First-principles data

Calculations on the reaction N-H* + SiH2Cl2 → N-SiH2Cl* + HCl (first ligand exchange) on Si(100)-(2×1), with one NH2 and one H on each dimer, and every NH2 on the same side of the row (1.18 nm² cell) with HSE06-D3(BJ)//r2SCAN+rVV10 (remark: not checked against measurements) yield an adsorption energy before reaction (negative if bound) of -0.39 eV, a reaction energy (from the separated reactants to the separated products) of 0.02 eV, a reaction energy (from the separated reactants to the separated products, at the best site found) of -0.06 eV, a reaction energy (from the separated reactants to the adsorbed products, before desorption) of -0.31 eV and a desorption energy of the gaseous product of 0.32 eV.

With rev-vdW-DF2//r2SCAN+rVV10, we obtain for the reaction O-SiHCl2* + H2O → O-SiHCl(OH)* + HCl (co-reactant's ligand exchange; following O-H* + SiHCl3 → O-SiHCl2* + HCl; the grafted Si is bonded to one O of the surface) on amorphous SiO2 with 4.1 OH/nm² (1.45 nm² simulation cell) (remark: not checked against measurements; one patch of a glass that a learned potential made) an adsorption energy before reaction (negative if bound) of -0.52 eV, a reaction energy (from the separated reactants to the separated products) of -0.25 eV, a reaction energy (from the separated reactants to the separated products, at the best site found) of -0.26 eV, a reaction energy (from the separated reactants to the adsorbed products, before desorption) of -0.60 eV and a desorption energy of the gaseous product of 0.35 eV.